Calculated properties

formula  symmetry  functional  remark  heat of formation [eV per atom]
Ru3 Ta1 Ti2  Cmmm  r²SCAN  -  -0.7
As1 Cr1 Se1  P2_13  PBEsol  -  -0.3
Al2 In3 Sb5  I-4m2  HSE06  -  -0.2
Ga1 Hf2 Mn3  P6_3/mmc  SevenNet-l3i5 (machine-learned potential)  -  -0.3
In1 La3 Ni1 S7  P6_3  GAM  not the ground state; doubtful: it includes the strain energy of another functional's geometry  -1.2
Hg1 In4 Se3  Pmn2_1  r²SCAN+D4  doubtful: it includes the strain energy of another functional's geometry  -0.4
Pd2 Sc3  P4/mbm  MS1  doubtful: it includes the strain energy of another functional's geometry  -0.8
BSi2P  I-42d  r²SCAN+D3(BJ)  -  -0.2
Ga1 Rh1 Ru1 Zr1  F-43m  PET-OMat-S (machine-learned potential)  -  -0.7
Fe5 Ga1  C2/m  r²SCAN  -  -0.1
Ge1 P1 Ru2 Sr1  I4mm  r²SCAN+D3(BJ)-ATM  -  -0.8
Ga1 Hf1 Sc2  P4/mmm  HSE06  doubtful: it includes the strain energy of another functional's geometry  -0.3
Ni2SnAs  Pmmn  PBEsol  -  -0.4
Co3 Mn4 Ni1  Im-3m  PET-OMat-S (machine-learned potential)  -  -0.1
O2 S2 Sn1 Sr2  C2/m  PBEsol  -  -2.0
CuAl2-type In2Cu  I4/mcm  r²SCAN  -  0.0